* W4Ta in I4/m, No. 87: MGGAC DOS within ~0.2 eV of EF 0.345 states/eV per atom
* TaLi6KO6 in R-3m, No. 166, neutral Ta vacancy, 56-atom cell: PBEsol net spin magnetization integrated over the cell 5 μ_B, maximum local spin moment 0.602 μ_B